DFT results

formula  space group  case  theory  result
ThSi2-type BaGe$_2$  -  -  LDA  formation energy -0.57 eV/atom
Zr$_4$Pt$_4$SnGeSi$_2$  Pm, No. 6  uniaxial strain ε = +1.2% along [001]  PET-OMAD-S (machine-learned potential)  energy relative to the unstrained cell 1.437 meV/atom; uniaxial stress, positive in tension 1.955 GPa